bare tungsten(110), reaction AlMe2(OiPr) → AlC4H10O* + CH3* (AlMe2(OiPr) = isopropoxodimethylaluminium) at a full inhibitor layer of bis(dimethylamino)dimethylsilane (bound by SiMe2(NMe2)2 → SiC4H12N* + C2H6N*; 1.3 per nm²), 1.48 nm² cell / rev-vdW-DF2//r²SCAN+rVV10 (remark: not checked against measurements; from a constrained structure, not a true saddle; the top may be a constrained point on the way into the layer) / TS energy relative to separated reactants 0.31 eV / shift of the transition-state energy by the inhibitor, inhibited less uninhibited surface, each at its best site 2.86 eV
single pseudomorphic atomic layer of Ir on Ru(0001) / r²SCAN+rVV10 (remark: the added element's arrangement is assumed) / first moment of the d-projected DOS of top-layer Ir, relative to the Fermi level -2.33 eV